DFT results

Crystal & Space group & System & Functional & Remark & Result & experiment \\
\hline
Ba4V7O16 & I-43m, No. 217 & - & DFT-r2SCAN & - & calculated gap between occupied and unoccupied bands at the sampled k-points (may overestimate the band gap, reported as 0 below 0.1 eV) 0.00 eV & - \\
Hf3Si3N8 & Pm, No. 6 & - & PET-OMat-S (machine-learned potential) & - & enthalpy of formation -1.14 eV per atom & - \\
CaWO3 & Pm-3m, No. 221 & at 2 GPa & DFT-r2SCAN & - & lattice parameter a 3.938 Å; calculated density 7.395 g/cm³; mean nearest-neighbour (NN) spacing 2.132 Å; shortest O–X distance (X in the first shell) 1.969 Å; maximum distance from O to its first-shell neighbors 1.969 Å; ΔV/V0 -0.906 % & - \\
tin tetrachloride & P2/c, No. 13 & +2.4% biaxial strain in the (001) plane & HSE06@PBE & - & calculated bandgap 3.79 eV & - \\
YAlN2 & C2/m, No. 12 & - & DFT-PBEsol & - & lowest zone-center optical phonon frequency (negative if imaginary) -107.9 cm-1 & - \\
CdZnO2 & R3m, No. 160 & +2% biaxial strain in the (0001) plane, other dimensions held & DFT-PBE & - & mean nearest-neighbour (NN) spacing 2.072 Å; shortest Cd–X distance (X in the first shell) 2.213 Å; maximum distance from Cd to its first-shell neighbors 2.253 Å & - \\
CoAg2Al5 & P-3m1, No. 164 & +1.6% uniaxial strain along [0001] & vdW-DF-cx & - & magnetic moment per atom 0.07 μB/atom & - \\
GeInSbTe4 & - & nanosheet, on the lattice of GeBiSbTe4 & WC & doubtful & E_vac − E_CBM 5.12 eV & - \\
BiVTe4 & P2/m, No. 10 & - & r2SCAN+rVV10 & - & magnetic moment per atom 0.19 μB/atom & - \\
zinc-blende aluminum phosphide & - & -1.6% biaxial strain in the (001) plane & DFT (LDA) & - & electron band mass 0.33 m_0 & - \\
rutile-type iridium oxide & - & at 8 GPa & DFT-PBEsol & - & calculated bandgap 0.00 eV & IrO2 (rutile, P42/mnm) at ambient pressure: band gap = 0 eV (metallic, no gap) \\
Cd2SeTe & R3m & - & DFT-r2SCAN & - & calculated smallest direct gap 0.636 eV & - \\
PtMoS4 & P-6m2, No. 187 & - & GFN1-xTB (tight binding) & doubtful: it relaxed to a cell whose proportions differ from the given one's by over 8% & atomic volume 17.1 Å3/atom & - \\
TaMoS4 & P-6m2, No. 187 & +1.5% biaxial strain in the (0001) plane & DFT (LDA) & - & calculated bandgap 0.00 eV & - \\
InGaO2 & P63/mmc, No. 194 & - & DFT (LDA) & doubtful: it includes the strain energy of another functional's geometry & enthalpy of formation -1.73 eV per atom & - \\
KNbO3 & P4mm & -2.25% uniaxial strain along [110] & DFT-r2SCAN & doubtful: two programs disagree under PBEsol & harmonic average of the effective mass of holes over crystal directions 1.488 m_0 & - \\